Simulation summary

Crystal	Symmetry	System	Method	Remark	Result	lab value
NaAlGe (sodium aluminum germanide)	No. 216	-	DFT-LDA	-	GH 36.84 GPa; isotropic Young's modulus in the Voigt–Reuss–Hill (VRH) scheme 89.56 GPa; elastic tensor component C11 111.7 GPa; elastic tensor component C12 22.86 GPa; elastic tensor component C44 32.49 GPa	-
B₂NP	No. 187	-	vdW-DF-C09	-	GH 54.36 GPa; isotropic Young's modulus in the Voigt–Reuss–Hill (VRH) scheme 139.3 GPa; elastic tensor component C11 451.8 GPa; elastic tensor component C12 236.2 GPa; elastic tensor component C13 0.29 GPa; elastic tensor component C33 61.20 GPa	-
Ga3AlP3Sb	P3m1	-	GFN1-xTB (tight binding)	-	GH 27.26 GPa; isotropic Young's modulus in the Voigt–Reuss–Hill (VRH) scheme 72.21 GPa; elastic tensor component C11 103.5 GPa; elastic tensor component C12 60.36 GPa; elastic tensor component C13 36.32 GPa; elastic tensor component C33 144.1 GPa	-
In3AlP3Sb	Amm2	-	r²SCAN	-	GH 33.69 GPa; isotropic Young's modulus in the Voigt–Reuss–Hill (VRH) scheme 86.04 GPa; Poisson's ratio (Hill) 0.277; HV (empirical estimate) 5.087 GPa; longitudinal wave velocity of the polycrystalline aggregate 4.879 km/s	-
germanium monosulfide	No. 225	-	r²SCAN+rVV10	-	GH 54.99 GPa; isotropic Young's modulus in the Voigt–Reuss–Hill (VRH) scheme 131.0 GPa; E − E(Pnma) 99.30 meV atom⁻¹; Poisson's ratio (Hill) 0.191; longitudinal wave velocity of the polycrystalline aggregate 5.662 km/s; polycrystalline transverse sound velocity 3.500 km/s	-
Ti-W-Nb-Co compound TiW₂NbCo₈	No. 160	-	MACE-MPA-0 (machine-learned potential)	-	GH 88.57 GPa; isotropic Young's modulus in the Voigt–Reuss–Hill (VRH) scheme 233.8 GPa; elastic tensor component C11 349.3 GPa; elastic tensor component C12 170.8 GPa; elastic tensor component C13 148.4 GPa; elastic tensor component C33 314.8 GPa	-
NaAgO (sodium silver oxide)	No. 123	-	SevenNet-l3i5 (machine-learned potential)	-	GH 27.28 GPa; isotropic Young's modulus in the Voigt–Reuss–Hill (VRH) scheme 69.81 GPa; elastic tensor component C11 66.74 GPa; elastic tensor component C12 30.28 GPa; elastic tensor component C13 24.78 GPa; elastic tensor component C33 241.3 GPa	-
Ga₃P₂Sb	No. 156	-	GGA-PBEsol	-	GH 38.84 GPa; isotropic Young's modulus in the Voigt–Reuss–Hill (VRH) scheme 98.03 GPa; elastic tensor component C11 123.2 GPa; elastic tensor component C12 46.41 GPa; elastic tensor component C13 33.61 GPa; elastic tensor component C33 144.6 GPa	-
In4PN3	P-43m	-	MACE-MPA-0+D3(BJ) (machine-learned potential)	-	GH 36.29 GPa; isotropic Young's modulus in the Voigt–Reuss–Hill (VRH) scheme 98.44 GPa; elastic tensor component C11 142.6 GPa; elastic tensor component C12 100.0 GPa; elastic tensor component C44 51.88 GPa; Poisson's ratio (Hill) 0.356	-
NaYSi₂O₆	No. 123	under 4 GPa pressure	PET-OMat-S (machine-learned potential)	-	GH 150.6 GPa; isotropic Young's modulus in the Voigt–Reuss–Hill (VRH) scheme 373.5 GPa; elastic tensor component C11 385.6 GPa; elastic tensor component C12 152.8 GPa; elastic tensor component C13 180.3 GPa; elastic tensor component C33 356.9 GPa	-
SnSi₅ (tin silicide)	No. 156	-	GFN1-xTB (tight binding)	-	GH 35.68 GPa; isotropic Young's modulus in the Voigt–Reuss–Hill (VRH) scheme 92.54 GPa; elastic tensor component C11 125.6 GPa; elastic tensor component C12 51.11 GPa; elastic tensor component C13 44.75 GPa; elastic tensor component C33 152.3 GPa	-
Li2ZnSnS4	I-42m	-	MACE-MPA-0 (machine-learned potential)	-	GH 20.22 GPa; isotropic Young's modulus in the Voigt–Reuss–Hill (VRH) scheme 52.01 GPa; E − E(I-4) 10.89 meV atom⁻¹; Poisson's ratio (Hill) 0.286; longitudinal wave velocity of the polycrystalline aggregate 4.646 km/s; polycrystalline transverse sound velocity 2.543 km/s	-
Nb-Mo-Pt-Al compound Nb₃Mo₃PtAl	No. 25	-	PET-MAD-S 1.6 (machine-learned potential)	-	GH 97.37 GPa; isotropic Young's modulus in the Voigt–Reuss–Hill (VRH) scheme 248.6 GPa	-
orthorhombic indium monosulfide	-	relaxed from the Pnnm structure	GGA-PBEsol	-	GH 20.63 GPa; isotropic Young's modulus in the Voigt–Reuss–Hill (VRH) scheme 51.32 GPa; Poisson's ratio (Hill) 0.244; longitudinal wave velocity of the polycrystalline aggregate 3.392 km/s; polycrystalline transverse sound velocity 1.974 km/s	-
Mg₂CdZnO₄ (magnesium cadmium zinc oxide)	No. 123	-	MACE-MPA-0 (machine-learned potential)	-	GH 68.67 GPa; isotropic Young's modulus in the Voigt–Reuss–Hill (VRH) scheme 178.0 GPa; elastic tensor component C11 221.7 GPa; elastic tensor component C12 110.3 GPa; elastic tensor component C13 108.0 GPa; elastic tensor component C33 215.3 GPa	-
HgZn2Te3	P63mc	-	MACE-MPA-0 (machine-learned potential)	-	GH 17.81 GPa; isotropic Young's modulus in the Voigt–Reuss–Hill (VRH) scheme 46.83 GPa; elastic tensor component C11 66.76 GPa; elastic tensor component C12 34.04 GPa; elastic tensor component C13 24.41 GPa; elastic tensor component C33 79.57 GPa	-
ZrTaN₂ (zirconium tantalum nitride)	No. 187	-	PET-MAD-S 1.6 (machine-learned potential)	-	GH 184.3 GPa; isotropic Young's modulus in the Voigt–Reuss–Hill (VRH) scheme 438.4 GPa; elastic tensor component C11 485.1 GPa; elastic tensor component C12 126.5 GPa; elastic tensor component C13 94.02 GPa; elastic tensor component C33 519.2 GPa	-
CdHgSe₂ (cadmium mercury selenide)	No. 160	-	GGA-PBE	-	GH 14.33 GPa; isotropic Young's modulus in the Voigt–Reuss–Hill (VRH) scheme 38.75 GPa; elastic tensor component C11 67.85 GPa; elastic tensor component C12 34.30 GPa; elastic tensor component C13 29.50 GPa; elastic tensor component C33 71.03 GPa	-
Pb₃CdS₄ (lead cadmium sulfide)	No. 47	-	SevenNet-0 (machine-learned potential)	-	GH 23.22 GPa; isotropic Young's modulus in the Voigt–Reuss–Hill (VRH) scheme 60.99 GPa; Poisson's ratio (Hill) 0.313; longitudinal wave velocity of the polycrystalline aggregate 3.490 km/s; polycrystalline transverse sound velocity 1.819 km/s; θD from elastic constants 205.9 K	-
Mn-Fe-Ni compound Mn₃Fe₂Ni	No. 25	-	MACE-MPA-0 (machine-learned potential)	-	GH 85.26 GPa; isotropic Young's modulus in the Voigt–Reuss–Hill (VRH) scheme 211.2 GPa	-
In₈P₇As	No. 42	-	PET-OMAD-S (machine-learned potential)	-	GH 30.93 GPa; isotropic Young's modulus in the Voigt–Reuss–Hill (VRH) scheme 79.80 GPa; Poisson's ratio (Hill) 0.290; HV (empirical estimate) 4.670 GPa; longitudinal wave velocity of the polycrystalline aggregate 4.631 km/s; polycrystalline transverse sound velocity 2.518 km/s	-
Mg-Tl-Cd compound Mg₁₀TlCd	No. 5	-	PET-MAD-S 1.6 (machine-learned potential)	-	GH 18.43 GPa; isotropic Young's modulus in the Voigt–Reuss–Hill (VRH) scheme 47.86 GPa; Poisson's ratio (Hill) 0.299; longitudinal wave velocity of the polycrystalline aggregate 4.309 km/s; polycrystalline transverse sound velocity 2.309 km/s; θD from elastic constants 272.3 K	-
R8 Ge	R-3	-	PET-MAD-S 1.6 (machine-learned potential)	-	GH 42.45 GPa; isotropic Young's modulus in the Voigt–Reuss–Hill (VRH) scheme 102.7 GPa; E − E(P43212) -13.87 meV atom⁻¹; Poisson's ratio (Hill) 0.210; HV (empirical estimate) 6.409 GPa; longitudinal wave velocity of the polycrystalline aggregate 4.479 km/s	Ge (Fd-3m): shear modulus = 53 GPa, Young's modulus = 138 GPa, Poisson's ratio = 0.28, microindentation hardness = 7.644 GPa, longitudinal speed of sound = 5.18 km/s (293 K)
Sr₂MgReS₆ (strontium magnesium rhenium sulfide)	No. 87	-	MACE-MPA-0 (machine-learned potential)	doubtful: it relaxed to a cell whose proportions differ from the given one's by over 8%	GH 20.84 GPa; isotropic Young's modulus in the Voigt–Reuss–Hill (VRH) scheme 56.57 GPa; E − E(Fm-3m) -84.44 meV atom⁻¹	-